First-principles data

As2 Ce1 Rh2 (P4/nmm) / DFT (r2SCAN) / energy width ΔE of the hyperbolic window: 0.00 eV / average interband ε₂ between 800 and 2500 nm: 32
NiInIO6 (P42nm) / DFT (r2SCAN) / formation enthalpy: -0.94 eV atom⁻¹
Ba2 Ca1 Ir1 O6 (Fm-3m) / hybrid DFT (HSE06) / calculated lowest direct bandgap: 1.85 eV
Y4Ge3S12 (R3c) / DFT (r2SCAN) / band gap pressure coefficient: -8.7 meV/GPa / calculated band gap volume deformation potential: 0.49 eV / calculated a_V (lowest direct gap): -0.37 eV / bulk modulus (K): 56.3 GPa
Ge2 Pd1 Pt1 Sr1 (P4/nmm) / DFT (r2SCAN) / Re(ε) at 633 nm: -13 / imaginary part of the dielectric function at 633 nm: 13
Sr(OH)Cl·2H2O (P4/nmm) / r2SCAN+rVV10 / V/N: 10.3 A^3/atom
SrRu4Sb12 (Im-3) / DFT (r2SCAN) / V/N: 24.1 A^3/atom
O5 Pu1 Rb4 (I4/m) / r2SCAN+U / mean net atomic charge of Rb from Bader analysis: 0.84 e / mean net atomic charge of Pu from Bader analysis: 2.60 e / mean net atomic charge of O from Bader analysis: -1.19 e
Li4 Mn1 S7 Si2 (Cc) / DFT (r2SCAN) / electron effective mass m_n* (density of states): 12 m0 / effective DOS N_c (T = 300 K): 1e+21 cm^-3 / spacing of the two lowest conduction bands in the spin channel of the CBM: 0.01 eV / hole effective mass m_h*: 14 m0 / valence-band density-of-states effective mass: 10 m0 / hole effective density of states (Nv) at 300 K: 8.1e+20 cm^-3
Np2 O7 Rb2 Sr1 (I4/mmm) / r2SCAN+U / minimum Np–O interatomic distance: 1.97 angstrom / minimum Rb–O interatomic distance: 2.85 angstrom / minimum Sr–O interatomic distance: 2.86 angstrom
Rb2MnGeTe4 (I-42m) / r2SCAN+rVV10 / separation of the two highest valence bands in the VBM spin channel: 0.00 eV
Co2 Cu1 Nb1 (P4/mmm) / DFT (r2SCAN) / mean net atomic charge of Nb from Bader analysis: 1.14 e / mean net atomic charge of Co from Bader analysis: -0.41 e / mean net atomic charge of Cu from Bader analysis: -0.31 e
Pt2 Y1 Zn1 (R-3m) / DFT (r2SCAN) / mean net atomic charge of Y from Bader analysis: 1.84 e / mean net atomic charge of Pt from Bader analysis: -1.16 e / mean net atomic charge of Zn from Bader analysis: 0.48 e
Ag3 Mg2 Pd4 (C2/m) / DFT (r2SCAN) / Re(ε) at 633 nm: -7.6 / imaginary part of the dielectric function at 633 nm: 14
Ba8BiSb3At4 (R-3m) / r2SCAN+rVV10 / V/N: 46.8 A^3/atom
P1 Si2 Ti6 (P-62m) / DFT (r2SCAN) / principal EFG component V_zz at the Si site: 3.10 ×10²¹ V/m² / silicon electric field gradient (EFG) asymmetry parameter: 0.00 / principal EFG component V_zz at the P site: -2.40 ×10²¹ V/m² / phosphorus electric field gradient (EFG) asymmetry parameter: 0.00
Cl4 F2 Tl2 U1 (C2/m) / r2SCAN+rVV10 / calculated bandgap energy: 1.43 eV
Be1 Gd1 K1 Se3 (Cmcm) / r2SCAN+rVV10 / mean net atomic charge of K from Bader analysis: 0.82 e / mean net atomic charge of Gd from Bader analysis: 1.85 e / mean net atomic charge of Be from Bader analysis: 1.62 e / mean net atomic charge of Se from Bader analysis: -1.43 e
Rb1 Sb2 Te4 (P-1), Mössbauer signal from 121Sb nuclei / r2SCAN+rVV10 / ⟨δ⟩ relative to InSb: -4.85 mm/s
Ag3 Pd2 (P21/m) / DFT (r2SCAN) / bare conduction-electron plasma energy E_p: 5.45 eV / lowest of the three principal unscreened plasma energies: 4.72 eV / localized surface plasmon resonance quality factor −ε_1/ε_2 at 633 nm: 0.50 / percentage of solar radiation absorbed by an opaque slab: 34 % / T_lum (film thickness 10 nm): 29 % / energy width ΔE of the hyperbolic window: 0.00 eV
As2 Sb1 Y3 (P-3m1) / r2SCAN+rVV10 / Re(ε) at 633 nm: 11 / imaginary part of the dielectric function at 633 nm: 10
Rh3IrAl4 (Pmmm) / DFT (r2SCAN) / mean atoms-in-molecules (AIM) basin volume for Rh: 21.1 Å^3 / mean atoms-in-molecules (AIM) basin volume for Ir: 23.9 Å^3 / mean atoms-in-molecules (AIM) basin volume for Al: 4.7 Å^3
Tl2InUI6 (R3) / r2SCAN+U shifted to the HSE06 gap / optical absorption edge at 1 μm⁻¹ (direct transitions only): 2.82 eV / calculated offset of the absorption onset above the band gap: 0.23 eV / optical absorption edge at 10 μm⁻¹ (direct transitions only): 3.03 eV / direct absorption coefficient at 589 nm: 0.00 per μm / η_max of an ideal 0.5 μm thick solar cell (direct transitions only): 5.9 %
Ge3 La2 P1 Rh4 (P-4m2) / DFT (r2SCAN) / mean net atomic charge of La from Bader analysis: 1.61 e / mean net atomic charge of Rh from Bader analysis: -0.70 e / mean net atomic charge of Ge from Bader analysis: 0.02 e / mean net atomic charge of P from Bader analysis: -0.48 e
Au4 Ga1 Sr2 Zn2 (I4/mmm) / DFT (r2SCAN) / modulus of the zinc nuclear quadrupole coupling e²Qq/h: 0.680 MHz / Zn NQR frequency ν_NQR (highest line): 0.204 MHz / principal EFG component V_zz at the Ga site: 6.30 ×10²¹ V/m² / gallium electric field gradient (EFG) asymmetry parameter: 0.00 / modulus of the gallium nuclear quadrupole coupling e²Qq/h: 26.1 MHz / Ga NQR frequency ν_NQR (highest line): 13.0 MHz
Pt1 Sb2 (Pnnm) / DFT (r2SCAN) / DOS at E_F with SOC: 0.18 per eV per atom
Cu1 La1 Ni1 P2 (I-4m2) / DFT (r2SCAN) / mean atoms-in-molecules (AIM) basin volume for La: 20.8 Å^3 / mean atoms-in-molecules (AIM) basin volume for Ni: 12.1 Å^3 / mean atoms-in-molecules (AIM) basin volume for Cu: 11.6 Å^3 / mean atoms-in-molecules (AIM) basin volume for P: 19.0 Å^3
KNbSiO5 (C2/c) / hybrid DFT (HSE06) / calculated bandgap energy: 4.29 eV
Cs2 O4 U1 (I4/mmm) / r2SCAN shifted to the HSE06 gap+SOC / static refractive index n(0): 1.89 / high-frequency dielectric constant: 3.56 / RI at 589 nm: 1.93 / static electronic birefringence: 0.017 / refractive-index anisotropy at 589 nm: 0.000 / V_d: 28
Ge2 N1 Sc2 V2 (I4/mmm) / DFT (r2SCAN) / magnetic moment per atom: 0.00 Bohr magnetons per atom
Ba1 Co2 O6 Sr1 (P-6m2) / r2SCAN+U / minimum Co–O interatomic distance: 1.87 angstrom / minimum Ba–O interatomic distance: 2.78 angstrom / minimum Sr–O interatomic distance: 2.78 angstrom
SrZrPt (P4/nmm) / DFT (r2SCAN) / minimum Zr–Pt interatomic distance: 2.70 angstrom / minimum Sr–Pt interatomic distance: 3.33 angstrom